Calculated properties

[DD-PBE0 on HSE06 geometries] beta-gallium sesquioxide (C2/m), cadmium on the gallium site, charge 0, spin 1/2, on the Ga site with 6 O at a mean 2.00 Å, about C1 symmetry, nucleus: O with 2 Ga at 1.88 to 2.02 Å and 1 Cd at 2.17 Å, with the most spin: ¹⁷O isotropic hyperfine coupling constant = -38.3 MHz, anisotropic part b of the ¹⁷O hyperfine interaction (A∥ = a_iso + 2b) = -85.9 MHz, ¹⁷O quadrupole coupling constant = -9.65 MHz, net spin within the atom's Voronoi cell = 0.544 electrons
[HSE06 ΔSCF] nitrided SiO2 on the (0001) and (000-1) faces of 4H-SiC, Si atom (bonded to 2 O at 1.64 Å, 1 C at 1.86 Å and 1 Si at 2.53 Å; 1.5 Å from the defect's centre; 1.0 Å into the amorphous SiO2 from the interface at the C face (000-1) of 4H-SiC) at an O vacancy (charge 0; 1.5 Å into the amorphous SiO2 from the interface at the C face (000-1) of 4H-SiC) in a stack (remark: atoms' shifts narrowly missed their lab check; one small model of the interface; the frozen core made Si's shifts 12% too large in test molecules; includes this model's interface dipole): E_B(Si 2p) − ⟨E_B⟩(Si 2p inside defect-free 4H-SiC) = 1.17 eV
[HSE06 hybrid DFT] aluminium nitride, chromium on the aluminum site, charge 0, spin 3/2, about Cs symmetry, nucleus: Al with 4 N at 1.89 to 1.90 Å, 3.13 Å from the atom with the most spin (remark: the isotropic part lacks core polarization): aluminum-27 A-tensor principal value closest to zero = 3.25 MHz, intermediate-magnitude principal component of A(²⁷Al) = 3.46 MHz, largest-magnitude principal value of the ²⁷Al hyperfine tensor = 5.43 MHz
[r²SCAN+rVV10] pristine bixbyite Y2O3(111) surface, ligand transfer O* + MoF6 → O-MoF5* + F*, which hands F to a top Y atom (originally bonded to 5 O), 1.94 nm² cell (remark: not checked against measurements; a higher saddle may lie on the way; the barrier may be largely the molecule's release from another site): intrinsic activation energy (relative to the adsorbed reactant) = 0.62 eV, E_TS relative to the separated reactants = -2.70 eV
[rev-vdW-DF2 with HSE06 band edges] ordered Mg0.125Zn0.875Se (F-43m), iron on the zinc site, an ordered alloy, on the 24g site with 4 Se neighbours at a mean 2.46 Å, with the pure elements as reservoirs (remark: not checked against measurements): defect formation energy with E_F halfway between the VBM and CBM = 1.58 eV, favoured charge state with the Fermi energy at the middle of the band gap = 0.00 e
[r²SCAN+rVV10] Ge(110) slab with H atoms on the remaining surface sites, band of the bend of GeH bonded to three Ge (mixed with the Ge-B stretch of BH2 bonded to Ge; 7 modes per cell) at the reacting site after the step BH3(g) → BH2* + H* (at two bonded surface atoms (bare Ge and bare Ge)), 1.4 nm² cell (remark: the product may have lower forms): intensity-weighted average harmonic wavenumber = 571 1/cm, harmonic band position after H → D exchange = 425 1/cm
[DD-PBE0 on HSE06 geometries] HfZrO4 (Pc), Al on Hf's site next to F on O's site, polar orthorhombic phase, Hf and Zr in alternate (001) planes, charge -1, spin 1/2, on the O site with 2 Hf and 1 Zr at a mean 2.11 Å, about C1 symmetry, nucleus: F with 1 Al at 1.93 Å, 1 Hf at 2.40 Å and 1 Zr at 2.56 Å, part of the defect, 2.56 Å from the atom with the most spin: Fermi contact hyperfine constant for ¹⁹F = 54.3 MHz, anisotropic ¹⁹F hyperfine constant b (A∥ = a + 2b) = 4.71 MHz, net spin within the atom's Voronoi cell = 0.010 electrons
[ωB97M-V/SMD//B3LYP-D4] OH⁻-mediated Ge–O bond scission in the GeO2 model cluster Ge(OH)3-OGe(OH)3 in water, no further explicit waters, etchant at 1 mol/L, associative path (remark: this method missed its lab check; with so few waters the separated reactants lie too high, so the etchant seems too reactive): G_rel of the reactant complex (RC) at 25 °C, with the infinitely separated reactants set to zero = -61.4 kJ/mol, Gibbs free energy of the first transition state (Ge-O bond formation and H transfer) relative to the separated reactants at 25 °C = -45.8 kJ/mol, free energy ΔG of the reaction intermediate referenced to infinitely separated reactants (adduct, 25 °C) = -83.0 kJ/mol, ΔG(isolated reactants → transition state 2) for cleavage of the Ge–O bond at 25 °C = -49.6 kJ/mol, free energy of the product complex with respect to the isolated reactants at 25 °C = -56.1 kJ/mol
[DD-PBE0 on HSE06 geometries] beta-trisilicon tetranitride (P63/m), complex formed by boron on the silicon site and hafnium on the silicon site, charge 0, spin 1/2, about Cs symmetry, nucleus: Si with 4 N at 1.73 to 1.76 Å, 3.2 Å from the atom with the most spin, mean of 2 alike: net spin within the atom's Voronoi cell = 0.000 electrons
[HSE06 ΔSCF on r²SCAN+rVV10 geometries] hydroxylated α-cristobalite SiO2(101) (single silanols, 4.9 OH/nm²), C atom (in C4H12NO3Si; bonded to 3 H and C; one of 2 alike) of the adsorbed product of the step O-SiH2(NEt2)* + O3 → O-SiH(NEt2)(OOOH)* (earlier: SiH2(NEt2)2 binds at O-H and loses NEt2 as HNEt2), coverage 0.61 per nm² (remark: its lab check passed, but had no case like this; the product may have lower forms): E_B(C 1s) (adsorbate-free surface E_vac = 0, calibrated to one experimental line) = 290.25 eV
[RPBE on rescaled r²SCAN geometries] divanadium nitride (P-31m), bound O–vacancy pair, with the vacancy on the V site,, O next to 5 V and 2 N (remark: not checked against measurements): binding energy E_b between the vacancy and the O interstitial (zero-point vibrations omitted, positive if binding is favourable) = 1.07 eV, trapping energy of interstitial oxygen at the vacancy (positive if trapping is favourable, including r2SCAN zero-point energy) = 1.06 eV
[G0W0@ωB97X-D3(BJ)//ωB97X-D3(BJ)] gaseous AlMe2Br, name: bromodimethylaluminium (remark: not checked against measurements): binding energy of the occupied level numbered 8 from the HOMO, degenerate sets counted once = 23.6 eV